As$_5$Ga$_8$P$_3$ (Cm), neutral phosphorus-on-arsenic antisite defect (PAs) (site 2 of 5), 32-atom supercell
functional: DFT (LDA)
computed widest gap near the Fermi level: 0.800 eV
computed gap between filled and empty levels: 0.800 eV

Co$_3$Sc$_2$Zr (P$\bar{3}$m1), neutral scandium vacancy (VSc) (site 1 of 3), 36-atom supercell
functional: PBEsol+DMFT
largest lasting moment of a d shell in the paramagnet: 0.362 μB
largest instantaneous moment of a d shell: 1.468 μB

CaMn4Ge6 (I-42m), (001) surface, 13.1 Å film
functional: HSEsol
net moment: 1.0 μB/atom

Cs$_2$SiZn (Cmcm), (010) facet, 15.5 Å thin film
functional: HSE12s
work function: 2.1 eV

Mn$_3$Nb$_2$Pt (R$\bar{3}$m), neutral platinum-on-niobium antisite defect (PtNb), 24-atom supercell
functional: DFT-PBEsol
density of states within about 0.4 eV of the Fermi level: 1.138 states/eV per atom

HfN$_2$Ti (P$\bar{3}$m1)
functional: DFT-r2SCAN
lattice constant a: 3.105 Å
lattice constant c: 15.15 Å
density: 10.01 g/cm³
mean distance to the nearest neighbour: 2.186 Å
shortest distance between two atoms: 2.150 Å

Ta2RuCoSi2 (R-3m), (11-20) surface, 5.9 Å film
functional: r²SCAN+rVV10
work function: 4.6 eV

WMoTe2SSe, sheet
functional: rev-vdW-DF2
remark: doubtful
electron affinity: 3.9 eV

B8 magnesium telluride, rhenium-for-magnesium substitution (ReMg), site fraction 1/18
functional: MACE-MPA-0 (machine-learned potential)
substitution energy: 4.0 eV

YCoSn (Pnma), (100) surface, 14.4 Å film
functional: DFT-HSE06
remark: doubtful: it includes the strain energy of another functional's geometry
surface energy: 1.5 J/m2

AsGaSZn (R3m), germanium-for-gallium substitution (GeGa), site fraction 1/13
functional: N12
remark: doubtful: it includes the strain energy of another functional's geometry
substitution energy: 1.5 eV

AlAuTa$_2$ (Immm), platinum-for-gold substitution (PtAu), site fraction 1/9
functional: DFT-r2SCAN
density of states within about 0.4 eV of the Fermi level: 0.567 states/eV per atom